Cs4KCuO2S (P4/mmm) was studied in DFT (PBEsol), where its incompressibility equals 23 GPa.
Within GFN1-xTB (tight binding), B5P3As2 (C2) is found to have a Debye temperature derived from elastic moduli of 817.4 K.
Ca3Ag2Sn2As4 (P-3m1) (+1% (0001) biaxial strain) was studied in SCAN, where its near-Fermi-level density of states (DOS, window half-width ≈ 0.4 eV) equals 0.141 states/eV per atom.
L10 PtMn (+3% (100) biaxial strain) was studied in AM05, where its largest atomic spin magnetic moment equals 3.527 μB. As measured, unstrained PtMn (tetragonal, P4/mmm) has an ordered moment of 4.3 μB (for Mn, 290 K).
Ru4RhNi (P3m1) (pressurized to 7.5 GPa) was studied in DFT (PBEsol), where its atomic volume equals 12.7 Å³ per atom.
TiNbSe (P4/nmm) was studied in DFT-LDA, where its near-Fermi-level density of states (DOS, window half-width ≈ 0.2 eV) equals 0.638 states/eV per atom.
GdYO4 (Cm) was studied in r2SCAN meta-GGA, where its enthalpy of formation equals -3.23 eV atom⁻¹.
Pt4GeS5 (R-3m) was studied in r2SCAN meta-GGA, where its enthalpy of formation equals -0.07 eV atom⁻¹.